Task: estimate the r²SCAN result for Si-doped BP (F-43m, 3.12% of P sites substituted, 1.3×10²¹ cm⁻³) (non-SOC calculation, ordered array of neutral impurities, host at its undoped r2SCAN lattice constants) (remark: the same calculation in HSE06 missed its lab check).
Answer: optical (conductivity) effective mass of holes 0.429 m0 and unscreened plasma energy ħω_p 2.07 eV

Task: estimate the r²SCAN result for Si3Ge:Tl (P-4m2, 4.17% of Si sites, [Tl] = 1.5×10²¹ cm⁻³) (ordered alloy host, neutral periodic dopants, site surrounded by 2 Si and 2 Ge, undoped r2SCAN lattice kept, Wyckoff site symmetry mm2, no SOC) (remark: the same calculation in HSE06 missed its lab check; another form is close in energy, and other methods may prefer it; the band is ill-defined at some k-points; the mass is rough, as the band is strongly mixed).
Answer: optical (conductivity) effective mass of holes 0.384 m0 and unscreened plasma energy ħω_p 2.33 eV